DFT results

At the ωB97X-D3(BJ) level, the ligand redistribution Si(CH3)2(OCH3)2(g) + Al(CH3)3(g) → Si(CH3)3(OCH3)(g) + Al(CH3O)(CH3)2(g) shows a reacting Si-O bond length in reactant 1 of 1.65 Å, a Mayer bond index for the Si-O bond that reacts in the first reactant of 1.15, a first reactant's Hirshfeld charge on silicon of 0.47 e, an Al–C bond length (reacting bond, second reactant) of 1.96 Å, a MBO of the reacting Al–C bond in reactant 2 of 1.05 and a Hirshfeld charge of the aluminum atom in the second reactant of 0.59 e. According to ωB97X-D3(BJ), the gas-phase formation of Ta(NH2)3Cl2 and HCl from Ta(NH2)2Cl3 and NH3 by protonolysis has an interatomic distance R(Ta-N) of the newly created bond in the first product of 1.99 Å, a Mayer bond order of the new Ta-N bond in the first product of 1.22, a first product's Hirshfeld charge on tantalum of 0.71 e, an interatomic distance R(H-Cl) of the newly created bond in the second product of 1.28 Å and a H–Cl Mayer bond order in the second product (new bond) of 0.99. According to LAK on r²SCAN geometries, Hf-doped MgZnO2 (Pmc2₁) with 3.12% of the Mg sites replaced by Hf (6.6×10²⁰ cm⁻³) (atomically ordered alloy, neutral dopants on a regular lattice, r2SCAN cell of the dopant-free crystal, SOC off) (remark: the same calculation in HSE06 missed its lab check) has an increase in the optical gap ΔEg,opt (undoped host, rigid bands, equal electron density) of 1.094 eV, an optical effective mass of the undoped host in the rigid-band approximation at the same electron concentration of 0.505 m₀ and an unscreened free-carrier plasma energy from rigid filling of the undoped host's conduction bands to the same electron concentration of 1.90 eV. At the LAK on r²SCAN geometries level, a Ga atom (bonded to 4 O; 3.77 Å from the defect) at interstitial H (charge -1; as H on metal; nearest metals Ga at 1.5 Å, Ga at 2.5 Å, Ga at 3.0 Å, Ga at 3.1 Å and Ga at 3.3 Å) in amorphous In-Ga-O with In:Ga = 1:2 (remark: such values missed their lab check; a learned potential made the glass; usually not the lowest form at this charge) shows a gallium-71 quadrupolar coupling C_Q of -27.8 MHz. According to r2SCAN, diffusion of the interstitial B along the Σ3 (112)[1-10] symmetric tilt grain boundary in CsCl-type NiAl (remark: not checked against measurements) has an activation energy for migration along [1-10] of 1.50 eV, an activation energy for migration along [11-1] of 1.81 eV, a migration barrier along the easiest direction, referenced to bulk of 1.25 eV and a migration barrier in the easiest direction minus the bulk's, plus the segregation energy of -0.58 eV. At the rev-vdW-DF2 level, CH3 adlayer/Al-terminated D0₂₃-ZrAl3(110) (surface cell area 1.47 nm²) (remark: not checked against measurements; the surface itself rearranges; at best metastable in rev-vdW-DF2) shows an E_ads per adsorbate at 10.9 nm⁻² (average, negative = bound) of -1.79 eV. According to r²SCAN+rVV10, the band of the N-H stretch of NH bonded to two Si (2 modes per cell) at the reacting site before the step N-H* + Hf(NMe2)4 → N-Hf(NMe2)3* + HNMe2 on β-Si3N4(10-10) surface terminated with 4.5 NH2 and 4.5 NH per nm² (cell area 1.3 nm²) has a d_avg of the bonds involved in the stretching mode of 1.013 Å and a Cartesian spring constant between the bonded atoms along the internuclear axis of 41.1 eV/Å². At the HISS level, the Cl dopant at the O site of amorphous In-Zn-O with cation ratio In:Zn = 1:5 (remark: a learned potential made the glass; not checked against measurements; the sites that gave a value needn't be typical) shows a standard deviation σ of the site-resolved reaction energies for filling oxygen vacancies of charge 0 from ½Cl2 to give defects of charge +1 with the Fermi level at the bottom of the conduction band of 0.46 eV and a standard deviation σ of the site-resolved reaction energies for filling oxygen vacancies of charge +2 from ½Cl2 to give defects of charge +1 with the Fermi level at the bottom of the conduction band of 0.47 eV.